## monoclinic Li₂ThSr₂S₅ (C2/m, No. 12)
HISS+SOC results
calculated lowest direct bandgap: 3.089 eV
directional harmonic mean hole mass ⟨1/m_h*⟩⁻¹: 0.647 m_e

## tetragonal TlHCl (I4/mmm, No. 139)
DD-r2SCANH results
calculated lowest direct bandgap: 5.696 eV

## NaGeSb (R3m)
HSE06 results
calculated lowest direct bandgap: 0.728 eV

## Mg6SO3Se2 (P1), +2% biaxial strain in the (100) plane
HSE06 results
calculated lowest direct bandgap: 2.643 eV

## Sr3VPO8 (R3m), at 5 GPa
HSE06 results
calculated lowest direct bandgap: 5.808 eV

## rhombohedral ordered Mg₀.₄Zn₀.₆S₀.₆Te₀.₄ (R3m, No. 160), under uniaxial strain of +1% in the [1-100] direction
HSE06 results
calculated lowest direct bandgap: 1.530 eV
strain energy: 0.521 meV atom⁻¹
applied uniaxial stress (σ > 0 for tension): 0.678 GPa

## AgGaSe2 (P42/m)
mTASK results
calculated lowest direct bandgap: 3.522 eV
observed: AgGaSe2 (chalcopyrite, I-42d): band gap = 1.8 eV (298 K, direct)

## orthorhombic Al₃BP₃Sb (Amm2, No. 38)
RS-DDH results
calculated lowest direct bandgap: 1.572 eV

## monoclinic AgCuB₂S₂Se₂ (C2, No. 5), biaxial ε_∥ = +1.6%, (010) plane
PBEsol results
calculated lowest direct bandgap: 1.687 eV

## orthorhombic GeSiC (Imm2, No. 44), under uniaxial strain of +1.5% in the [100] direction
HSE12 results
calculated lowest direct bandgap: 0.707 eV
strain energy: 2.840 meV atom⁻¹
applied uniaxial stress (σ > 0 for tension): 4.256 GPa

## Ga4Al2P3As3 (P-4m2), +4.5% uniaxial strain along [100], other dimensions held
r2SCAN results
calculated lowest direct bandgap: 1.328 eV

## monoclinic Sn₃S₂Se₄ (Cm, No. 8), biaxial ε_∥ = +1%, (001) plane
r2SCAN+D3(BJ) results
calculated lowest direct bandgap: 1.094 eV

## rhombohedral ordered Sc₀.₆In₀.₄N (R-3m, No. 166)
r2SCAN0 results
calculated lowest direct bandgap: 4.054 eV

## tetragonal TiSiC₂ (P-4m2, No. 115), under uniaxial strain of +1% in the [001] direction
HSE06 results
calculated lowest direct bandgap: 0.994 eV

## trigonal Ga₃Al₃P₄As₂ (P3m1, No. 156)
HSE06 results
calculated lowest direct bandgap: 2.248 eV

## RbAgCaH4 (I4mm), on the lattice of RbKCaH4
HSE06 results
calculated lowest direct bandgap: 3.178 eV